Computed values

With CAM-B3LYP, we obtain for anti-ReO3 Cu3N (+3% strain along [111], no Poisson relaxation) a calculated band gap of 3.76 eV. As measured, unstrained Cu3N (Pm-3m) has a band gap of 1.75 eV.